DFT results

According to vdW-DF-cx, MoIr2Si2 (space group P-3m1) has a D(E) averaged from about 0.2 eV below to about 0.2 eV above EF of 0.798 states/eV per atom.

According to TM, BaPtCd3 (space group I4mm) (on the lattice of BaPtIn3) has a D(E) averaged from about 0.2 eV below to about 0.2 eV above EF of 0.521 states/eV per atom.

At the r2SCAN level, InB3Sb2As2 (space group Amm2) (-4.5% biaxial strain in the (001) plane) shows a D(E) averaged from about 0.2 eV below to about 0.2 eV above EF of 0.192 states/eV per atom, an energy relative to the unstrained structure of 41.88 meV/atom and a mean biaxial stress (tension positive) of -8.203 GPa.

According to LDA, Pd2Si3 (space group #194) (in the Ni2Si3 lattice) has a D(E) averaged from about 0.2 eV below to about 0.2 eV above EF of 0.212 states/eV per atom.

According to PBEsol, In2Te (space group #12) has a D(E) averaged from about 0.2 eV below to about 0.2 eV above EF of 0.411 states/eV per atom.

At the HSE06 level, Sc2Ag3 (space group #139) shows a D(E) averaged from about 0.2 eV below to about 0.2 eV above EF of 0.446 states/eV per atom, a shear modulus (VRH average) of 38.87 GPa, a Young's modulus (Voigt–Reuss–Hill average) of 101.7 GPa, an elastic modulus C11 of 115.3 GPa, an elastic modulus C12 of 81.08 GPa and an elastic modulus C13 of 69.17 GPa.

According to HSE06, RuPtCoNi5 (space group #123) has a D(E) averaged from about 0.2 eV below to about 0.2 eV above EF of 0.381 states/eV per atom, a spin polarization P close to the Fermi level of -58.24 % and a largest atomic spin magnetic moment of 2.449 Bohr magnetons.

At the BEEF-vdW level, InCuSb (space group F-43m) (remark: doubtful) shows a D(E) averaged from about 0.2 eV below to about 0.2 eV above EF of 0.474 states/eV per atom and an average band velocity magnitude at EF of 9.292 10⁵ m/s.

At the HSE12 level, Ba5In (space group #123) (under biaxial strain of +1.2% in the (100) plane) shows a D(E) averaged from about 0.2 eV below to about 0.2 eV above EF of 1.039 states/eV per atom, an energy relative to the unstrained structure of 1.351 meV/atom and a mean biaxial stress (tension positive) of 0.303 GPa.

At the LDA level, Ru3Si (space group #225) (in the Fe3Si lattice) shows a D(E) averaged from about 0.2 eV below to about 0.2 eV above EF of 1.395 states/eV per atom and an average band velocity magnitude at EF of 2.590 10⁵ m/s.

According to PBEsol, Ti4Ta4CrMo (space group #2) (under biaxial strain of -2.4% in the (001) plane) has a D(E) averaged from about 0.2 eV below to about 0.2 eV above EF of 1.276 states/eV per atom, an energy relative to the unstrained structure of 15.77 meV/atom and a mean biaxial stress (tension positive) of -6.556 GPa.

According to MS0, AgCu2AsTe4 (space group #121) has a D(E) averaged from about 0.2 eV below to about 0.2 eV above EF of 0.222 states/eV per atom.

At the optB88-vdW level, LaAuZn2Si (space group #44) (in the LaAuZn2Ge lattice) shows a D(E) averaged from about 0.2 eV below to about 0.2 eV above EF of 0.363 states/eV per atom.

At the PBEsol level, TiS (space group #194) (under biaxial strain of -2.4% in the (10-10) plane) (remark: doubtful: the average over energy may be far from the value at the Fermi level itself, and can even change the other way) shows a D(E) averaged from about 0.2 eV below to about 0.2 eV above EF of 0.551 states/eV per atom.

At the LDA level, B1 InAs (-4.5% uniaxial deformation along [110]) shows a D(E) averaged from about 0.2 eV below to about 0.2 eV above EF of 0.547 states/eV per atom and an average band velocity magnitude at EF of 8.432 10⁵ m/s.

At the r2SCAN level, In3B2As4Sb (space group R3m) (on the lattice of Ga3B2As4Sb) shows a D(E) averaged from about 0.2 eV below to about 0.2 eV above EF of 0.112 states/eV per atom.

At the PBEsol level, Ti2Pt (space group I4/mmm) shows a D(E) averaged from about 0.2 eV below to about 0.2 eV above EF of 0.599 states/eV per atom, an average band velocity magnitude at EF of 4.685 10⁵ m/s, a shear modulus (VRH average) of 79.71 GPa, a Young's modulus (Voigt–Reuss–Hill average) of 207.9 GPa, an elastic modulus C11 of 260.9 GPa and an elastic modulus C12 of 144.0 GPa.

At the optB88-vdW level, CuTeF6 (space group Fm-3m) shows a D(E) averaged from about 0.2 eV below to about 0.2 eV above EF of 0.267 states/eV per atom.

According to HSE06, Zr4GeSi (space group I422) (-1.5% biaxial strain in the (100) plane) has a D(E) averaged from about 0.2 eV below to about 0.2 eV above EF of 0.378 states/eV per atom, an energy relative to the unstrained structure of 7.720 meV/atom and a mean biaxial stress (tension positive) of -4.305 GPa.

At the HSE06 level, CdZnSn (space group #186) shows a D(E) averaged from about 0.2 eV below to about 0.2 eV above EF of 0.358 states/eV per atom.

According to r2SCAN, Hf2NbSn (space group #123) has a D(E) averaged from about 0.2 eV below to about 0.2 eV above EF of 0.617 states/eV per atom and an average band velocity magnitude at EF of 4.244 10⁵ m/s.

According to HSE03, LaPtAs (space group #109) (under biaxial strain of +3% in the (110) plane) has a D(E) averaged from about 0.2 eV below to about 0.2 eV above EF of 0.371 states/eV per atom, an energy relative to the unstrained structure of 21.83 meV/atom and a mean biaxial stress (tension positive) of 4.880 GPa.

According to OFR2, Mg3YPd4 (space group #123) has a D(E) averaged from about 0.2 eV below to about 0.2 eV above EF of 0.354 states/eV per atom.

According to TPSS, MnAl (space group #221) has a D(E) averaged from about 0.2 eV below to about 0.2 eV above EF of 0.672 states/eV per atom, an average band velocity magnitude at EF of 4.429 10⁵ m/s, a spin polarization P close to the Fermi level of -38.08 % and a largest atomic spin magnetic moment of 3.037 Bohr magnetons. Experiment gives MnAl (τ, P4/mmm) an ordered moment of 1.94 μB (for Mn).